HSE06 gives neutral antisite Cd on the Sr sublattice in Cs₂SrCdCl₆ (space group #225) (40-atom supercell, referenced to the pure elements) (remark: doubtful: it includes the strain energy of another functional's geometry) a formation energy of 4.23 eV.

PET-MAD-S 1.6 (machine-learned potential) predicts that a neutral B interstitial in Ti2PtSi2 (space group P4/mbm) (30-atom cell, from the pure elements) has a formation energy of 1.01 eV.

PBEsol gives a neutral Ga vacancy in Y4Ga2O (space group I4/mmm) (35-atom cell, from the pure elements) a formation energy of 2.35 eV.

PET-OMat-S (machine-learned potential) gives a neutral vacant Ca site in CaNiSi₃ (space group #107) (25-atom supercell, referenced to the pure elements) a formation energy of 2.78 eV.

r2SCAN+rVV10 predicts that neutral antisite Cu on the Ni sublattice in Co₂NiCuAl₄ (space group #38) (32-atom supercell, referenced to the pure elements) (remark: doubtful: it includes the strain energy of another functional's geometry) has a formation energy of 0.82 eV.

PET-OMat-S (machine-learned potential) gives neutral antisite Hg on the Cd sublattice in CdHg₃S₂Te₂ (space group #160) (32-atom supercell, referenced to the pure elements) a formation energy of 0.62 eV.

PET-MAD-S 1.6 (machine-learned potential) gives a neutral vacant Al site in full-Heusler ScAu₂Al (32-atom supercell, referenced to the pure elements) a formation energy of 1.56 eV.

HSE06 gives a neutral Ga-on-Mo antisite in MoGaO4 (space group I41md) (36-atom cell, from the pure elements) (remark: doubtful: it includes the strain energy of another functional's geometry) a formation energy of 1.62 eV.

rVV10 gives a neutral Se vacancy in W2S3Se (space group Imm2) (24-atom cell, from the pure elements) a formation energy of 2.64 eV.

MACE-MPA-0 (machine-learned potential) gives a neutral vacant Cl site in Y₃O₄Cl (space group #63) (32-atom supercell, referenced to the pure elements) a formation energy of 3.40 eV.

PBEsol gives neutral antisite Sn on the Pd sublattice in PdNi₂Sn₄ (space group #166) (28-atom supercell, referenced to the pure elements) (remark: doubtful) a formation energy of 1.38 eV.

r2SCAN predicts that a neutral vacant Ag site (site 1 of 3) in Ag₅Al (space group #59) (Al-rich case, periodic cell with 24 atoms) has a formation energy of 0.79 eV.

MS1 gives neutral antisite Ir on the W sublattice in NbWIr₂ (space group #47) (32-atom supercell, referenced to the pure elements) (remark: doubtful: it includes the strain energy of another functional's geometry) a formation energy of -0.10 eV.

TM predicts that neutral antisite Ta on the vanadium sublattice in TaNb₄VC₃ (space group #156) (36-atom supercell, referenced to the pure elements) (remark: doubtful: it includes the strain energy of another functional's geometry) has a formation energy of -0.45 eV.

r2SCAN+rVV10 gives neutral antisite Ga on the Co sublattice (next to 3 Ga and 6 Zr) in Zr₃Co₂Ga₄ (space group #174) (27-atom supercell, referenced to the pure elements) (remark: doubtful: it includes the strain energy of another functional's geometry) a formation energy of -0.55 eV.

LDA predicts that a neutral vacant Cs site in cubic perovskite CsMnCl₃ (40-atom supercell, referenced to the pure elements) (remark: doubtful: it includes the strain energy of another functional's geometry) has a formation energy of 4.69 eV.

PBEsol predicts that a neutral interstitial B atom in LaHfP₂ (space group #166) (28-atom supercell, referenced to the pure elements) has a formation energy of 1.56 eV.

vdW-DF2 gives a neutral vacant N site in Sr₂IrN₂ (space group #139) (25-atom supercell, referenced to the pure elements) (remark: doubtful: it includes the strain energy of another functional's geometry) a formation energy of 2.66 eV.

BEEF-vdW gives a neutral vacant Ti site (site 2 of 2) in Ti₃C₂O (space group #12) (36-atom supercell, referenced to the pure elements) (remark: doubtful: it includes the strain energy of another functional's geometry) a formation energy of 4.58 eV.

PBEsol gives neutral antisite Mo on the Zr sublattice (site 2 of 2) in Zr₃Nb₂MoN₆ (space group #187) (48-atom supercell, referenced to the pure elements) a formation energy of 2.31 eV.

r2SCAN+rVV10 gives neutral antisite Hg on the As sublattice in Cs₂K₂HgAs₂ (space group #166) (28-atom supercell, referenced to the pure elements) a formation energy of 2.01 eV.

AM05 predicts that a neutral Pt-on-Fe antisite (next to 12 Fe and 2 Pt) in Fe8Pt (space group I4/mmm) (27-atom cell, Fe-rich) (remark: doubtful: it includes the strain energy of another functional's geometry) has a formation energy of -0.22 eV.

PET-OMat-S (machine-learned potential) gives a neutral Ru-on-Se antisite in RuSe2 (space group Pa-3) (24-atom cell, Se-rich) a formation energy of 4.26 eV.

r2SCAN gives a neutral vacant O site (site 1 of 2) in SrYO (space group #2) (36-atom supercell, referenced to the pure elements) a formation energy of 6.73 eV.

r2SCAN predicts that a neutral O interstitial in BaCuO₂ (space group #152) (36-atom supercell, referenced to the pure elements) has a formation energy of -1.72 eV.

PBEsol gives neutral antisite Zr on the Ga sublattice in Zr₄GaC₂ (space group #63) (42-atom supercell, referenced to the pure elements) a formation energy of 3.15 eV.

r2SCAN+rVV10 gives a neutral Ag interstitial in Fr₂AgAuCl₆ (space group #139) (30-atom supercell, referenced to the pure elements) (remark: doubtful: it includes the strain energy of another functional's geometry) a formation energy of 0.65 eV.

PBEsol gives a neutral vacant Ti site in HfTiFe₂Ir₂Ga₂ (space group #115) (32-atom supercell, referenced to the pure elements) a formation energy of 4.48 eV.

HSE06 predicts that a neutral Au interstitial in Au₃Ag₇Zn (space group #143) (33-atom supercell, referenced to the pure elements) (remark: doubtful: it includes the strain energy of another functional's geometry) has a formation energy of -0.60 eV.

PBEsol gives a neutral Fe vacancy (site 1 of 6) in Fe14CoGe (space group Cmmm) (32-atom cell, from the pure elements) a formation energy of 2.41 eV.

r2SCAN+rVV10 gives a neutral H interstitial in Ba2PtNi (space group R3m) (28-atom cell, from the pure elements) (remark: doubtful: it includes the strain energy of another functional's geometry) a formation energy of -0.56 eV.

WC predicts that a neutral vacant vanadium site (site 3 of 4) in ZrTa₃V₈ (space group #156) (36-atom supercell, referenced to the pure elements) (remark: doubtful: it includes the strain energy of another functional's geometry) has a formation energy of 2.70 eV.